According to RPBE on r2SCAN geometries, Zn migration by the interstitial mechanism in RhSi (Pnma) (axes b < a < c) (remark: not checked against measurements) has a migration barrier (along [010]) of 0.24 eV, a migration barrier (within the (100) plane) of 0.60 eV, a migration barrier (in all three dimensions) of 1.30 eV and a solution energy at the highest saddle (against bulk Zn) of 2.75 eV.

At the optB86b-vdW level, a parallel bilayer of CdI2-type ZnBr2 on GaSe midway between AbbA BcA and AbbA CaB stacking (stacking sequence read from the bottom up, capital letters denote anions, lattice-matched by strain) (remark: not checked against measurements; sensitive to the choice of valence shells) shows an energy relative to AbbA BcA stacking of 13.12 meV per unit cell and an interlayer spacing between the facing atomic planes of 3.363 Å.

At the r2SCAN level, zinc blende ZnO with Mn on 25% of the cation sites (stress-free, one quasi-random Zn36Mn12O48 cell) (remark: not checked against measurements; an electronic state is unsure) shows a lattice constant a of 4.598 Å.

At the optB88-vdW//rev-vdW-DF2 level, CH3CH2CH2C* → CH3CH2CHC* + H* on Ir(100) (remark: the same calculation in rev-vdW-DF2 missed its lab check) shows an activation barrier from the adsorbed reactant of 0.71 eV.

According to r2SCAN, polar orthorhombic (Pca21) ZrO2 with Mg on 6.25% of the cation sites and W on 6.25% of the cation sites (stress-free, one quasi-random Zr28Mg2W2O64 cell, uniform polarization reversal with oxygen crossing the cation planes, through Pbcm) (remark: not checked against measurements) has a switching barrier of 128.1 meV per formula unit, an energy of the reversed state relative to the start, with the dopants left in place of 2.7 meV per formula unit and a spontaneous polarization (half the charge switched along c) of 70.7 μC/cm².

According to optB88-vdW, GaS (P63/mmc) (β-GaS-type structure) has a lattice constant a of 3.631 Å and a lattice constant c of 15.621 Å.

According to HSE06, Sc at a substitutional site (Sc_C) in cubic C (Fd-3m) (charge 0, spin 1/2, about Cs symmetry, nucleus: C with 4 C at 1.51 to 1.55 Å, 2.2 Å from the atom with the most spin, mean of 2 alike) has a principal ¹³C hyperfine value (smallest in size) of 9.83 MHz, a principal ¹³C hyperfine value (middle in size) of 10.0 MHz, a principal ¹³C hyperfine value (largest in size) of 16.6 MHz and a core-polarization part of the isotropic ¹³C hyperfine coupling of -1.70 MHz.

At the transition-state theory on r2SCAN on r2SCAN+rVV10 geometries level, one N2 molecule in a-GeS2 (remark: not checked against measurements; a learned potential made the glass; uncertain by an order of magnitude or more; a real film may be far more permeable; in some cells the top is approximate, as no saddle converged, or one of the path's saddles is unconfirmed, so the barrier may be too low, or the energy may include a settling of the glass) shows a log10 of the permeability in mol/(m s Pa) (dilute gas, 25 °C, median over 5 cells) of -27.7, a log10 of the permeability in mol/(m s Pa) (dilute gas, 200 °C, median over 5 cells) of -22.9 and a log10 of the permeability in mol/(m s Pa) (dilute gas, 400 °C, median over 5 cells) of -20.4.

At the PBEsol on HSE06 geometries level, Lu substituting for Hf (Lu_Hf) in ferroelectric orthorhombic HfO2 (charge 0, spin 1/2, about C1 symmetry, nucleus: Hf with 7 O at 2.03 to 2.21 Å, 2.18 Å from the atom with the most spin) (remark: a lower, rearranged state exists; the defect's images may have set the spin's place; the electron may be partly the host's own; the isotropic part lacks core polarization) shows an isotropic ¹⁷⁷Hf hyperfine coupling a of -16.7 MHz and an axial ¹⁷⁷Hf hyperfine coupling b (A∥ = a + 2b) of 0.36 MHz.

At the DD-RSH-CAM level, Ni substituting for Sn (Ni_Sn) in ordered inverse spinel O4SnZn2 (P4122) (remark: less sure for a partly filled d or f shell; the host's gap may be too wide; this method missed its lab check) shows a transition level above valence band (-1/-2) of 3.04 eV and a transition level below conduction band (-1/-2) of 1.74 eV.

According to r2SCAN ΔSCF on r2SCAN+rVV10 geometries, a C atom (bonded to 3 H and Si; one of 3 alike) of intact adsorbed SiMe3Cl on fluorinated wurtzite ZnO(10-10) with 11.9 F per nm² (surface coverage 0.75 nm⁻²) (remark: its lab check passed, but had no case like this; the surface is metastable, as it has a lower form; at best metastable, as a reacted form is lower; a bond of the surface opens) has a core-level C 1s binding energy (from the vacuum level of the adsorbate-free surface, calibrated to one measured line) of 290.71 eV.

According to PBEsol ΔSCF on r2SCAN+rVV10 geometries, a C atom (in C2H6Al; bonded to 3 H and Al) of the adsorbed product of the step AlMe3 → AlMe2* + Me* on pristine Cu(100) (surface coverage 0.99 nm⁻²) (remark: not checked against measurements; the product may have lower forms) has a core-level C 1s binding-energy shift (relative to C bonded to 3 H and Al in gaseous AlMe3, after adding the adsorbate-free surface's work function) of -1.50 eV.

At the PBEsol on rescaled r2SCAN geometries level, Cl at an interstitial site (Cl_i) in cubic Au (Fm-3m) (p(HCl) = p(H2) = 1 bar, assuming no compound formation) (remark: not checked against measurements; the small cell strains the interstitial, raising its energy) shows a log10 of the solubility in Cl atoms per host atom (100 °C) of -62.6, a log10 of the solubility in Cl atoms per host atom (400 °C) of -36.8 and a log10 of the solubility in Cl atoms per host atom (800 °C) of -24.7.

At the r2SCAN molecular dynamics level, the recoil ejection of ZnBr from the surface of OH-terminated a-InGaZnO4, reconstructed, with 6.9 Br/nm² substituted for OH (kick along the outward normal to the group ZnBr as a whole with ligands that it shared with its neighbours, which has 2 Zn-O, 1 Zn-Br, 1 Br-In and 1 Br-Zn bonds to the surface and whose Zn lies 1.66 Å below the highest atom, 1.16 nm² cell at 0 K) (remark: not checked against measurements; a learned potential made the glass) shows an outward kinetic energy left to the ZnBr2 once it has escaped (estimated after a recoil of 5.531 eV) of 1.23 eV and an outward kinetic energy left to the ZnBr2 once it has escaped (estimated after a recoil of 9.218 eV) of 3.89 eV.

According to LAK ΔSCF on r2SCAN geometries, a-In-Zn-O (cation ratio In:Zn = 1:5) (pristine structure from quench run 4) (remark: such values missed their lab check; a learned potential made the glass) has a change in the mean binding-energy difference O 1s less In 3d (relative to crystalline In2O3) of -0.13 eV and a change in the mean binding-energy difference O 1s less Zn 2p (relative to crystalline ZnO) of -0.41 eV.

At the ωB97M-V//ωB97X-D3(BJ) level, the gas-phase protolysis Mo(NH2)Cl3 + NH3 → Mo(NH2)2Cl2 + HCl (remark: this method missed its lab check on transition metals' reaction enthalpies) shows a reaction enthalpy at 298 K of 52.6 kJ/mol, a Gibbs energy of reaction at 100 °C and 1 bar of 55.2 kJ/mol, a Gibbs energy of reaction at 200 °C and 1 bar of 55.3 kJ/mol, a Gibbs energy of reaction at 300 °C and 1 bar of 55.1 kJ/mol and a Gibbs energy of reaction at 400 °C and 1 bar of 54.8 kJ/mol.

According to harmonic transition-state theory on r2SCAN+rVV10//rev-vdW-DF2, the ALD surface step CH3CH2OH* + O* → CH3CH2O* + OH* on Ru(0001) with 9.8 nm⁻² of preadsorbed O (lateral cell area: 1.02 nm²) (remark: the same calculation in rev-vdW-DF2 missed its lab check on clean surfaces' barriers; a lower minimum lies just before the saddle) has a log10 of the forward rate constant in s⁻¹ (200 °C, per site at unit coverages) of 10.6, a log10 of the forward rate constant in s⁻¹ (300 °C, per site at unit coverages) of 10.9 and a log10 of the forward rate constant in s⁻¹ (400 °C, per site at unit coverages) of 11.2.

At the r2SCAN+rVV10 level, the reaction As-As + HF → As-F + H-As of one molecule with one As-As bond in a-As2Se3 (one 2.55 Å As–As bond picked for a low transition state, attacked As bonded to 2 Se and 1 As, leaving As bonded to 2 Se and 1 As at 101° and 103° to the bond) (remark: this method missed its lab check on reaction energies; a learned potential made the glass) shows a reaction energy (from the free gas and the empty glass, negative if favourable) of 0.06 eV.

At the optB86b-vdW on r2SCAN geometries level, dissolved Ir in cubic NTi (Fm-3m) (element-rich limits at μ_i = μ_i(pure element) or where a vacancy formation energy reaches zero, other compounds neglected) (remark: not checked against measurements) shows an equilibrium activation energy of diffusion as an interstitial, from its most stable site (Ti-rich) of 6.46 eV and an equilibrium activation energy of diffusion as an interstitial, from its most stable site (N-rich) of 8.13 eV.

According to binary-encounter-Bethe (BEB) theory on G0W0 levels//ωB97X-D3(BJ), gaseous BF2Br (name: bromodifluoroborane) (remark: not checked against measurements) has a total electron-impact ionization cross section at 12 eV of 0.0250 Å², a total electron-impact ionization cross section at 15 eV of 0.702 Å², a total electron-impact ionization cross section at 20 eV of 2.06 Å², a total electron-impact ionization cross section at 30 eV of 4.44 Å², a total electron-impact ionization cross section at 50 eV of 6.63 Å² and a total electron-impact ionization cross section at 70 eV of 7.29 Å².

According to r2SCAN, diffusion of the Ni vacancy along the Σ5 (310)[001] symmetric tilt grain boundary in fluorite NiSi2 (remark: not checked against measurements) has a segregation energy from the same defect in bulk NiSi2 (negative if bound) of -1.14 eV.

At the detailed balance with unit sticking on rev-vdW-DF2 level, HBr adsorbed on Al-terminated D023-ZrAl3(110) (remark: this method missed its lab check on binding energies) shows a log10 of the desorption rate constant in s⁻¹ (200 °C) of 11.3, a log10 of the desorption rate constant in s⁻¹ (300 °C) of 11.7 and a log10 of the desorption rate constant in s⁻¹ (400 °C) of 12.0.

According to rev-vdW-DF2, CH3CH(CH3)O* → CH3CHCH3* + O* on Si/Ti-terminated Ti5Si3(0001) (remark: the program warned about an electronic state) has a C-O distance in the transition state (breaking bond) of 2.06 Å, a magnitude of the transition state's imaginary frequency (rigid slab) of 414 cm-1 and a zero-point correction to the forward barrier of -0.12 eV.

At the HSE06 level, near-interface V_O in an Al2O3/SiO2/Si(001) heterostructure (2.2 Å into the amorphous SiO2 from interface 3, the second interface of SiO2 with Al2O3, at a site bonded to 1 Al + 1 Si, Fermi level at the VBM of Si, against O2 molecules) (remark: one site in one model; not checked against measurements) shows a formation energy (charge +2) of 6.59 eV, a formation energy (charge +1) of 6.61 eV and a formation energy (charge 0) of 5.30 eV.